First-principles data

| Formula | Symmetry | Functional | Remark | Result |
|---|---|---|---|---|
| Si$_{3}$C$_{2}$Ge | Cm, No. 8 | SevenNet-l3i5 (machine-learned potential) | - | Debye temperature (elastic) 532.4 K |
| AgAlTe2 | Cm | MACE-MPA-0 (machine-learned potential) | - | ΔE relative to the I-42d configuration 117.4 meV per atom |
| Mg2SiSe4 | Fd-3m | PBEsol | - | volume 22.0 Å^3/atom |
| C$_{10}$H$_{14}$O$_{4}$Pt | P-1, No. 2 | r2SCAN+rVV10 | doubtful | directionally averaged hole effective mass (harmonic mean) 2.193 m0 |